Calculated properties

reaction Cu(dmap)2* + H* → Cu(dmap)* + Hdmap* on Al-terminated θ-CuAl2(001), Hdmap: 1-dimethylamino-2-propanol, dmap: 1-dimethylamino-2-propoxide by rev-vdW-DF2 (remark: this method puts whole depositions too far uphill) => reaction energy for separately adsorbed reactants and products 0.03 eV
loss of one Br atom from adsorbed SiBrCH3 to the surface, forming SiCH3* and Br*, on Si-terminated Mo3Si(110) by rev-vdW-DF2 (remark: not checked against measurements) => reaction energy for separately adsorbed reactants and products -0.08 eV
*HCHO → *CH2 + *O over Mo(110) by optB88-vdW//rev-vdW-DF2 (remark: not checked against measurements) => reaction energy for separately adsorbed reactants and products -1.54 eV
N2H4* → 2 NH2* on Cp-precovered Ru(0001) (1.3 Cp/nm²), 1.59 nm² cell by RPBE//rev-vdW-DF2 (remark: not checked against measurements) => reaction energy for separately adsorbed reactants and products -1.69 eV
the reaction Mo((CH3)3CNH)((CH3)3CN)(NH2)* → Mo((CH3)3CN)2(NH2)* + H* on Mo/N-terminated β-Mo2N(001) by RPBE//rev-vdW-DF2 (remark: this method puts whole depositions too far uphill; the program warned about an electronic state) => reaction energy for separately adsorbed reactants and products -0.26 eV
methylated amorphous SiO2 (a model of SiOCH), with 2.8 Si-CH3 and 1.4 OH per nm², reaction Ru(tmm)(CO)3 → Ru(tmm)(CO)2* + CO (Ru(tmm)(CO)3 = tricarbonyl(trimethylenemethane)ruthenium) at a full inhibitor layer of HCOOH (bound by HCOOH + OH* → CHO2* + H2O; 1.4 per nm²), less one molecule per cell,, 1.45 nm² cell by r2SCAN+rVV10 (remark: not checked against measurements; one patch of a glass that a learned potential made; the slab may have a lower form) => E(adsorbed products) − E(separated reactants) 0.96 eV, ΔE, separated reactants → separated products 1.18 eV
the reaction Ti(N(CH3)2)2Cl* → Ti(N(CH3)2)2* + Cl* on Al-terminated Al3Ti(110) by optB88-vdW//rev-vdW-DF2 (remark: this method puts whole depositions too far uphill) => reaction energy for separately adsorbed reactants and products 0.45 eV
amorphous SiO2 with one OH group per six Si atoms (Si36O75H6 model), reaction Si-OH + HCl → Si-Cl + H2O of one molecule with one Si-OH bond, lowest among the bonds of this kind examined by PBE0-D3(BJ) on r2SCAN+rVV10 geometries (remark: the same calculation in r2SCAN+rVV10 missed its lab check on reaction energies; the glass is a bond-switching model) => overall reaction energy from the separated molecule and glass to the reacted glass and gaseous by-product (negative if exothermic) 0.06 eV